Computed values

* β-Si3N4(0001) with 6.0 NH2 and 6.0 NH per nm², N atom (in a molecule with no bond to the surface; bonded to 2 C and Sn; accepting an H bond from N; one of 4 alike) of intact adsorbed Sn(NMe2)4, coverage 0.67 per nm²: r2SCAN ΔSCF on r2SCAN+rVV10 geometries (remark: its lab check passed, but had no case like this) binding energy Eb of the nitrogen 1s level with respect to the vacuum level of the surface without adsorbates (calibrated to one measured line) 402.93 eV, N 1s binding energy shift relative to the substrate peak 2.51 eV, initial-state term of ΔEB(N 1s) relative to the substrate line 2.13 eV, N 1s XPS shift due to final-state effects, measured from the substrate's own peak 0.38 eV
* uncovered, distorted (100) face of TaN in its cubic phase, surface N atom (bonded to 5 Ta, and to W of the adsorbate; 0.5 Å below the adsorbate-free surface's top heavy atom) beside intact adsorbed WF6, coverage = 0.65/nm2: PBEsol ΔSCF on r2SCAN+rVV10 geometries (remark: its lab check passed, but had no case like this; the thin slab distorts; the surface is metastable, as it has a lower form; a lower magnetic state wasn't used; the slab is probably too thin, so it may be 0.4 eV off; a bond of the surface opens) N 1s binding energy (referenced to the Fermi level, calibrated to one measured line) 397.80 eV, N 1s binding energy shift relative to the substrate peak -0.83 eV
* amorphous Al2O3 with 7.2 OH groups/nm², N atom (in a molecule with no bond to the surface; bonded to 3 Si) of intact adsorbed trisilylamine, coverage = 0.90/nm2: HSE06 ΔSCF on r2SCAN+rVV10 geometries (remark: its lab check passed, but had no case like this; one small patch, and a learned potential made the glass; the surface is metastable, as it has a lower form) binding energy Eb of the nitrogen 1s level with respect to the vacuum level of the surface without adsorbates (calibrated to one measured line) 402.63 eV
* clean AlN(10-10) surface, surface N atom (bonded to 3 Al, and to Si of the adsorbate; 0.2 Å above the adsorbate-free surface's top heavy atom) beside intact adsorbed SiH3(NMe2), coverage = 1.08/nm2: HSE06 ΔSCF on r2SCAN+rVV10 geometries (remark: its lab check passed, but had no case like this; at best metastable, as a reacted form is lower) binding energy Eb of the nitrogen 1s level with respect to the vacuum level of the surface without adsorbates (calibrated to one measured line) 402.23 eV, N 1s binding energy shift relative to the substrate peak 1.11 eV
* amorphous SiO2 with 4.1 F atoms/nm², N atom (in C8H24MoN4; bonded to 2 C and Mo; one of 3 alike) of reacted Mo(NMe2)4 (inserted into a surface Si-O bond), coverage = 0.69/nm2: HSE06 ΔSCF on r2SCAN+rVV10 geometries (remark: its lab check passed, but had no case like this; one small patch, and a learned potential made the glass; the surface is metastable, as it has a lower form; other products may be lower) binding energy Eb of the nitrogen 1s level with respect to the vacuum level of the surface without adsorbates (calibrated to one measured line) 403.18 eV
* clean Cu2O(111) surface, N atom (in H8NSi3; bonded to 3 Si) of reacted trisilylamine (split into H8NSi3 (on Cu and O) and H (on Cu)), coverage = 0.81/nm2: HSE06 ΔSCF on r2SCAN+rVV10 geometries (remark: its lab check passed, but had no case like this; another termination may be more stable; the surface is metastable, as it has a lower form; other products may be lower) binding energy Eb of the nitrogen 1s level with respect to the vacuum level of the surface without adsorbates (calibrated to one measured line) 403.34 eV
* dimerized Si(100) (2×1) fully covered by NH2/H pairs, one per dimer, with the NH2 groups in line along one side of the row, surface N atom (bonded to 2 H and Si, and to Si of the adsorbate; 0.1 Å above the adsorbate-free surface's top heavy atom) beside intact adsorbed SiF4, coverage = 0.85/nm2: HSE06 ΔSCF on r2SCAN+rVV10 geometries (remark: its lab check passed, but had no case like this) binding energy Eb of the nitrogen 1s level with respect to the vacuum level of the surface without adsorbates (calibrated to one measured line) 403.92 eV
* hydroxylated wurtzite ZnO(10-10) bearing terminal OH, bridging OH and H2O at 3.0, 3.0 and 3.0 per nm² respectively, N atom (in C4H13N2Si; bonded to 2 C and Si; accepting an H bond from O) of the adsorbed product of the step O-H* + SiH(NMe2)3 → O-SiH(NMe2)2* + HNMe2, coverage = 0.75/nm2: HSE06 ΔSCF on r2SCAN+rVV10 geometries (remark: its lab check passed, but had no case like this; the product may have lower forms) binding energy Eb of the nitrogen 1s level with respect to the vacuum level of the surface without adsorbates (calibrated to one measured line) 403.70 eV